Simulation summary

Calculations on H interstitial in low-density amorphous InGaZnO4 (5.24 g/cm³) (mean over samples) with DFT (r2SCAN) (remark: a learned potential made the glass; not checked against measurements; the RPA puts such levels lower in energy; some of its traps are shallow in r2SCAN, and may ionise in a larger cell) yield a CTL (+1/-1) depth from the CBM, most stable site at each charge of -0.51 eV.
Calculations on the reaction SbCl2(SH)(g) + e⁻ → SbCl2(g) + SH⁻(g) with ωB97M-V//ωB97X-D3(BJ) (remark: not checked against measurements) yield a thermodynamic threshold (T = 0 K) of 0.29 eV.
Calculations on a single Cu adatom on graphene under 3% of biaxial tension with transition-state theory on r2SCAN+rVV10 (remark: this method missed its lab check on barriers; only a scale, as the barrier is under 3 kT) yield a k_hop per path along the easiest direction (T = 25 °C) of 1.3e+12 s⁻¹, a k_hop per path along the easiest direction (T = 100 °C) of 1.4e+12 s⁻¹, a k_hop per path along the easiest direction (T = 250 °C) of 1.5e+12 s⁻¹ and a k_hop per path along the easiest direction (T = 400 °C) of 1.6e+12 s⁻¹.
With binary-encounter-Bethe (BEB) theory on Hartree-Fock orbitals with an ωB97M-V threshold, we obtain for gaseous ZnEt2(py) (name: diethyl(pyridine)zinc) (remark: not checked against measurements) a total electron ionization cross section at 8 eV of 0.0385 Å², a total electron ionization cross section at 10 eV of 0.548 Å², a total electron ionization cross section at 12 eV of 1.58 Å², a total electron ionization cross section at 15 eV of 4.11 Å², a total electron ionization cross section at 20 eV of 9.47 Å² and a total electron ionization cross section at 30 eV of 17.5 Å².
With r2SCAN ΔSCF on r2SCAN+rVV10 geometries, we obtain for a C atom (in C2H6N; bonded to 3 H and N; one of 2 alike) of reacted Sn(NMe2)4 (split into C6H18N3Sn (on Ir) and C2H6N (on Ir)) on Ir(111) (clean surface) (coverage 0.98 per nm²) (remark: its lab check passed, but had no case like this; other products may be lower) a binding energy of the C 1s photoemission line (zero at the Fermi level, calibrated using one measured line) of 284.98 eV.
With DFT (r2SCAN), we obtain for the exchange of a solute Ga atom with a neighboring Ru vacancy in ruthenium (P63/mmc) (2.7 Å jump with fractional vector 1, 1, 0) (remark: not checked against measurements) an activation barrier for the jump of 0.71 eV.
With r2SCAN+rVV10, we obtain for wurtzite GaN with Sr on 25% of the cation sites and Hf on 25% of the cation sites (stress-free, one quasi-random Ga24Sr12Hf12N48 cell) (remark: this method missed its lab check) an ε_∞,⊥ of 6.00 and an ε_∞ parallel to c of 6.06.
Calculations on rock salt-type GaN:Li,Zr (2.08% Li, 4.17% Zr, relative to all cations) (stress-free, one quasi-random Ga45Zr2LiN48 cell) with DFT (PBEsol) (remark: the same calculation in HSE06 missed its lab check) yield a calculated E_g (counting any defect levels) of 0.4 eV.
Calculations on near-interface regular Ga–O bond, a-HfO2 on a-InGaZn4O7 (2.1 Å into the amorphous InGaZn4O7 from interface 1, total charge 0, reaction: Ga-O + H2 → Ga-H + H-O) with DFT (r2SCAN) (remark: one path at one site in one model; not checked against measurements) yield an initial-state energy, E_IS, with the lone neutral site and H2 in the gas phase as the energy zero of 1.09 eV and an E_TS relative to neutral site + H2(g) of 1.35 eV.
Calculations on a Ga atom (bonded to 4 O; 1.74 Å from the defect) at an O vacancy (charge +2; the missing O was bonded to 1 In and 2 Ga; nearest metals Ga at 1.7 Å, Ga at 1.9 Å, In at 2.2 Å, In at 3.2 Å and Ga at 3.5 Å) in a-In-Ga-O (cation ratio In:Ga = 1:2) with DFT (r2SCAN) (remark: not checked against measurements; a learned potential made the glass; without the cell's charged background, about 0.2 eV higher per unit of positive charge; with the core hole its sign may differ) yield an initial-state ΔBE(Ga 1s) vs. the Ga mean in the defect-free film of 0.01 eV and an initial-state Ga 1s core-level shift (CLS) from the same atom's binding energy in the pristine structure of 0.15 eV.
Calculations on a free-standing (100) film of 2 cation layers cut from body-centred tetragonal (P42/mnm) ZnO (indexed on a 5.5 × 5.5 × 3.3 Å cell, bare) with r2SCAN+rVV10 (remark: not checked against measurements) yield a surface stress f_xx (x along the 3.25 Å cell edge, tensile > 0) of -2.01 N/m, a surface stress τ transverse to the 3.25 Å unit-cell edge (τ > 0 tensile) of -2.27 N/m and an unsigned shear surface stress along the cell's 3.25 Å side of 0.00 N/m.
With HSE06 on r2SCAN+rVV10 geometries, we obtain for an unsupported (010) nanosheet comprising 5 cationic layers of m-Hf0.5Zr0.5O2 (P21/c) (Hf and Zr in alternate planes, bare) (remark: not checked against measurements; it may have no barrier to the lower form; only metastable; the k-mesh can miss a band edge) an EA (bulk band edge, higher-vacuum-level surface) of 3.55 eV and a depth of the bulk conduction band minimum below vacuum on the lower-vacuum-level side of 3.38 eV.
Calculations on RhZn (Pm-3m) with TASK (remark: not checked against measurements) yield a G/A (ballistic) across (001) of 1.06 ×10¹⁵ S/m², a G/A (ballistic) across (110) of 1.01 ×10¹⁵ S/m², a G/A (ballistic) across (111) of 1.01 ×10¹⁵ S/m² and an average Sharvin conductance per unit area over all plane orientations of 1.02 ×10¹⁵ S/m².
Calculations on MoCl5* → MoCl4* + Cl* on Mo(110) already carrying 6.2 × 10¹⁴ O adatoms/cm² (1.12 nm² cell) with harmonic transition-state theory on optB88-vdW//rev-vdW-DF2 (remark: the same calculation in rev-vdW-DF2 missed its lab check on clean surfaces' barriers; the saddle has no imaginary mode on a rigid slab; the layer rearranges into a higher form than its reference, and a lower one may exist; may be too fast, as any rise to the separated fragments isn't counted) yield a common logarithm of the reaction probability per surface collision from the gas phase at 300 °C, layer blocking not included of 0.0.
With PBE0-D3(BJ)//ωB97X-D3(BJ), we obtain for gaseous RhI⁻ (doublet, anion of: rhodium monoiodide) a relative electronic energy of the quartet state (doublet = 0) of 0.12 eV.
With ωB97M-V//PBE0-D3(BJ), we obtain for the gas-phase reaction As(NHtBu)3 → As(NH2)(NHtBu)2 + Me2C=CH2 (remark: not checked against measurements) a reaction enthalpy at 298 K of 68.8 kJ/mol, a reaction Gibbs energy, Δ_rG, at T = 298 K and p = 1 bar of 7 kJ/mol, a reaction Gibbs energy, Δ_rG, at T = 500 K and p = 1 bar of -37 kJ/mol and a reaction Gibbs energy, Δ_rG, at T = 700 K and p = 1 bar of -80 kJ/mol.
With PBE0-D3(BJ)/SMD//B3LYP-D4, we obtain for the aqueous oxidation of the Ge-Ge bond of Ge(GeH3)F2-GeH3 (a cluster model of germanium) by peracetic acid (3 further explicit waters, etchant at 1 mol/L, multistep oxidation) (remark: this method missed its lab check; ωB97M-V's barriers for Ge and SiGe are far above those from measured etch rates) a Gibbs energy of activation at 25 °C taken as the largest increase from the reactants or any preceding minimum of 96.1 kJ/mol and a lg(k/s⁻¹) per bond from Eyring theory at 25 °C and c(etchant) = 1 mol/L of -4.0.
Calculations on tantalum-site calcium in B-tantala with r2SCAN with HSE06 band edges + a polaron self-interaction correction (remark: a charge may not be stable; such peaks were too low in GaN) yield an emission peak energy for radiative electron capture in charge state -2 of 1.77 eV.
With hybrid DFT (HSE06), we obtain for aluminum-site germanium complexed with an aluminum vacancy in wurtzite aluminum nitride (in its lowest form at each charge) (remark: not checked against measurements) a shift of the defect formation energy on -1.5% hydrostatic volume change, q = -1, Fermi level pinned at the valence band maximum of 72 meV, a shift of the defect formation energy on +1.5% hydrostatic volume change, q = -1, Fermi level pinned at the valence band maximum of -86 meV, a ΔE_form (-2% biaxial strain, (001) plane, q = -1, E_F at VBM) of 420 meV, a ΔE_form (+2% biaxial strain, (001) plane, q = -1, E_F at VBM) of -518 meV, a change in defect formation energy at -1% strain under uniaxial stress along [100] for charge state -1, most favorable orientation, Fermi level at the VBM of 82 meV and a change in defect formation energy at +1% strain under uniaxial stress along [100] for charge state -1, most favorable orientation, Fermi level at the VBM of -93 meV.
Calculations on the gas-phase reaction InH2(iPr) → InH + C3H8 with transition-state theory on ωB97M(2)//ωB97M-V (remark: not checked against measurements; a structure keeps a stray imaginary mode; a lower saddle may have been missed) yield a log10 k_uni (s⁻¹) in the high-pressure limit at 200 °C of -12.5, a log10 k_uni (s⁻¹) in the high-pressure limit at 300 °C of -8.0 and a log10 k_uni (s⁻¹) in the high-pressure limit at 400 °C of -4.8.
With DFT (r2SCAN), we obtain for N vacancy close to the GaN(1-100)/SiO2 interface (1.8 Å into the GaN from interface 2, at a site bonded to 4 Ga) (remark: one site in one model; the defect moves or rebonds away from this site; the same calculation in HSE06 missed its lab check) an effective correlation energy U for defect charge q = 0 of -0.98 eV.
With r2SCAN-D4//PBE0-D3(BJ), we obtain for the gas-phase reaction ZnCl(NMe2) → Zn(NMe2) + Cl a bond dissociation enthalpy, ΔH_298 of 437.8 kJ/mol.
Calculations on the ligand transfer F* + CCl4 → Cl* + CFCl3, which hands Cl to a top Ga atom (originally bonded to 3 F and 2 O) on fluorinated β-Ga2O3(010) with 11.6 F/nm² (1.37 nm² cell) with RPBE//r2SCAN+rVV10 (remark: not checked against measurements; the ligand ends on another atom; the surface is metastable, as it has a lower form) yield a reaction energy from the separated reactants to the separated products of -0.42 eV.
With rev-vdW-DF2//r2SCAN+rVV10, we obtain for the reaction SiMe3(NEt2) → SiMe3* + NEt2* (SiMe3(NEt2) = (diethylamino)trimethylsilane) on a-HfO2 (6.7 OH/nm²) (1.19 nm² cell) (remark: r2SCAN+rVV10 missed its lab check on barriers; one patch of a glass that a learned potential made) an E_TS − E_IS, with the adsorbed state as initial state (IS) of 1.71 eV and a transition-state energy referenced to the reactants at infinite separation of 0.79 eV.
With detailed balance with unit sticking on rev-vdW-DF2, we obtain for adsorbed CO2 on Cu(111) (remark: this method missed its lab check on binding energies) a log10 k_des (s⁻¹) at 200 °C of 12.6, a log10 k_des (s⁻¹) at 300 °C of 12.7 and a log10 k_des (s⁻¹) at 400 °C of 12.8.
Calculations on the gas-phase reaction SiH2Br2 → SiH2Br + Br with PBE0-D3(BJ) (remark: not checked against measurements) yield a reaction enthalpy at 298 K of 375.6 kJ/mol and a ΔS_reaction (T = 298 K, P = 1 bar) of 139 J/(mol K).
With DFT (r2SCAN), we obtain for a Zn atom (neighbours O at 1.97, 2.02, 2.03 and 2.05 Å; H at 1.71 Å; nearest metal Zn at 2.79 Å; 1.71 Å from the defect) at interstitial H (charge 0; as H on metal; nearest metals Zn at 1.7 Å, Zn at 2.1 Å, Zn at 2.5 Å, Zn at 2.8 Å and Zn at 3.1 Å) in a-In-Zn-O (cation ratio In:Zn = 1:3) (remark: a learned potential made the glass; the structure isn't a minimum in HSE06; this form is never the stable one in HSE06) a s-channel spin population in the atom's projector augmented-wave sphere of -0.009 electrons, a p component of the local spin magnetization in the PAW sphere of 0.001 electrons and an atomic d spin population ρ_d within the PAW radius of 0.098 electrons.
Calculations on O interstitial at the coincidence-site-lattice interface between RuAl(110) and Ti-terminated TiN(111) (most stable site, one solute atom per 1.64 nm², matched at 13:21 surface cells, rotated by 11.3°, TiN strained by 1.7% and -1.2%) with DFT (r2SCAN) (remark: an idealized interface, with no sites tried inside the TiN) yield a nearest Al neighbor distance of the O solute of 1.87 Å, a nearest Ti neighbor distance of the O solute of 1.99 Å, a nearest Ru neighbor distance of the O solute of 2.13 Å, a Bader partial charge of the O impurity atom of -1.47 e and a Voronoi cell volume of the O solute of 9.5 Å³.
With RPBE-D3//r2SCAN+rVV10, we obtain for ZnEt2 adsorbed on Ge(100)-(2×1), with one Cl on each dimer atom (coverage 0.78 per nm², reacted: split into ZnC2H5Cl (with Cl from the surface, unbound) and C2H5 (on Ge), 1 Zn-C bond opened) (remark: not checked against measurements; other products may be lower) an adsorption energy with surface reaction, referenced to the gas-phase molecule (exothermic negative) of -1.32 eV.
With r2SCAN ΔSCF on r2SCAN+rVV10 geometries, we obtain for a Ti atom (in Cl3Ti; bonded to 3 Cl, and to 3 N of the surface) of the adsorbed product of the step N-H* + TiCl4 → N-TiCl3* + HCl on (111)-oriented TiN with one NH on every N site of the next growth layer (coverage 1.08 per nm²) (remark: its lab check passed, but had no case like this; an idealized termination; the product may have lower forms; less sure for a transition metal in a compound) a Ti 2p3/2 BE shift from the substrate signal of 1.16 eV, an initial-state component of the Ti 2p3/2 binding energy shift with respect to the substrate line of 1.09 eV and a final-state (screening) contribution to the Ti 2p3/2 binding energy shift from the substrate line of 0.07 eV.
Calculations on an O atom (of a hydroxyl; neighbours Ga at 1.92 Å (which has 4 O), Ga at 2.22 Å (5 O), In at 2.47 Å (4 O); H at 0.969 Å; 0.97 Å from the defect) at interstitial H (charge -1; as a hydroxyl; nearest metals Ga at 2.4 Å, Ga at 2.5 Å, In at 2.7 Å, Ga at 2.8 Å and In at 3.0 Å) in a-In-Ga-O (cation ratio In:Ga = 3:1) with DFT (r2SCAN) (remark: not checked against measurements; a learned potential made the glass; it may ionize in a larger cell; metals trap two of the electrons, and in HSE06 such forms are almost never as stable as charge +1; includes a lasting rearrangement of the glass; without the cell's charged background, about 0.2 eV higher per unit of positive charge; with the core hole its sign may differ) yield an initial-state ΔBE(O 1s) vs. the O mean in the defect-free film of 1.37 eV and an initial-state O 1s core-level shift (CLS) from the same atom's binding energy in the pristine structure of 1.32 eV.
Calculations on H3PO4-assisted hydrolysis of the Si–O bond in the SiO2 cluster model Si(OSiH3)3-OH in aqueous solution (3 further explicit waters, etchant at 1 mol/L, associative path) with ωB97M-V/SMD//B3LYP-D4 (remark: this method missed its lab check) yield an in vacuo electronic energy contribution to the free energy of activation at 25 °C of -20.4 kJ/mol, a continuum solvation term of the activation Gibbs energy ΔG‡ at 25 °C of 32.3 kJ/mol, a zero-point correction to the Gibbs free energy barrier at 25 °C of 0.9 kJ/mol, a thermal enthalpy contribution to the Gibbs free energy of activation at 25 °C of -5.3 kJ/mol and a contribution of the entropy of activation to ΔG‡ at 25 °C (−TΔS‡) of 71.7 kJ/mol.